Simulation summary

## Ca6SO2I6 (P-31m)
DD-RSH-CAM results
calculated lowest direct bandgap: 4.398 eV

## Yb4Sb2O (I4/mmm)
r2SCAN+D4 results
remark: 4f levels left out
calculated lowest direct bandgap: 1.229 eV